First-principles data

Within r²SCAN on r²SCAN+rVV10 geometries, a surface Hf atom (bonded to 7 O, and to Cl of the adsorbate; 3.6 Å below the adsorbate-free surface's top heavy atom) beside intact adsorbed WCl6 on a-HfO₂ functionalized with OH at 6.7 groups/nm² (at a coverage of 0.84/nm²) (remark: one small patch, and a learned potential made the glass; at best metastable, as a reacted form is lower; a bond of the surface opens) is found to have a Hf Bader charge (ground state) of 2.65 e and a q_Bader(Hf) with the core hole (hole charge included) of 2.77 e.

Hafnium diffusion via vacancies in VN in P-6m2, no. 187 (V-site substitutional–vacancy pair, vacancy also on the V site) was studied in DFT (r2SCAN) (remark: a structure wasn't relaxed in its final electronic state), where its Q_B(Hf, TS) from Bader charge analysis equals 2.06 e, its Hf magnetic moment at the saddle point equals 0.01 μB, its defect relaxation volume in the saddle-point configuration equals 7.7 Å^3, its d_min(Hf-N) at the TS equals 2.11 Å and its d_min(Hf-V) at the TS equals 2.68 Å.

Hf on Si's site next to S on O's site in α-quartz SiO2 in P3221 (charge 0, atom: Hf with 3 O at 1.92 Å and 1 S at 2.37 Å, part of the defect) was studied in DFT (r2SCAN), where its net Bader charge on Hf in the ground state equals 2.47 e.

Within r²SCAN on r²SCAN+rVV10 geometries, a Hf atom (in Cl3Hf; bonded to 3 Cl, and to C of the surface) of the adsorbed product of the step C-H* + HfCl4 → C-HfCl3* + HCl on diamond(111) with a full monolayer of H, one on each top C (at a coverage of 1.14/nm²) (remark: the product may have lower forms; less sure, as electrons probably drifted into a level that the hole pulls down) is found to have a q_Bader(Hf) with the core hole (hole charge included) of 2.14 e and a number of electrons gained by the adsorbate on core-hole formation from Bader analysis, which overestimates the charge transfer of 0.54.

Within r²SCAN on r²SCAN+rVV10 geometries, a Hf atom (in C13H17HfO; bonded to O and 10 C, and to O of the surface) of reacted Hf(MeCp)2Me(OMe) (split into C13H17HfO (on Mo and O) and CH3 (on Mo)) on Mo(110)-(2×1)-O (θ = 1/2, 3-fold hollow sites) (at a coverage of 0.55/nm²) (remark: other products may be lower) is found to have a Hf Bader charge (ground state) of 2.29 e, a q_Bader(Hf) with the core hole (hole charge included) of 2.07 e and a number of electrons gained by the adsorbate on core-hole formation from Bader analysis, which overestimates the charge transfer of 0.87.

Within r²SCAN on r²SCAN+rVV10 geometries, a Hf atom (in Cl3Hf; bonded to 3 Cl, and to 2 O and W of the surface) of the adsorbed product of the step HfCl4 → HfCl3* + Cl* on W(110)-(2×1)-O (θ = 1/2, 3-fold hollow sites) (at a coverage of 0.88/nm²) (remark: the product may have lower forms) is found to have a Hf Bader charge (ground state) of 2.33 e, a q_Bader(Hf) with the core hole (hole charge included) of 2.17 e and a number of electrons gained by the adsorbate on core-hole formation from Bader analysis, which overestimates the charge transfer of 1.01.

Within r²SCAN on r²SCAN+rVV10 geometries, a Hf atom (bonded to 4 Br, and to 4 O of the surface) of intact adsorbed HfBr4 on hydroxylated anatase TiO₂(001) surface (4.7 terminal OH/nm²) (at a coverage of 0.78/nm²) (remark: the real surface's full reconstruction is left out) is found to have a Hf Bader charge (ground state) of 2.44 e, a q_Bader(Hf) with the core hole (hole charge included) of 2.44 e and a number of electrons gained by the adsorbate on core-hole formation from Bader analysis, which overestimates the charge transfer of 0.54.

Nitrogen at the oxygen position next to titanium at the hafnium position in HfZrO₄ in Pc, no. 7 (polar orthorhombic phase, Hf and Zr in alternate (001) planes, charge -1, on the O site with 2 Hf at 2.12 to 2.24 Å and 2 Zr at 2.15 to 2.26 Å, atom: Hf with 6 O at 2.08 to 2.27 Å and 1 N at 2.23 Å, 2.2 Å from the defect) was studied in DFT (r2SCAN), where its net Bader charge on Hf in the ground state equals 2.62 e and its Bader charge difference Δq of Hf (defective minus pristine crystal) equals -0.04 e.

Within DFT (r2SCAN), hafnium diffusion via vacancies in W₂C in P-31m, no. 162 (substituting for W, as a complex with a vacant W site) is found to have a Q_B(Hf, TS) from Bader charge analysis of 1.69 e, a Hf magnetic moment at the saddle point of 0 μB, a defect relaxation volume in the saddle-point configuration of 2.2 Å^3 and a d_min(Hf-C) at the TS of 2.16 Å.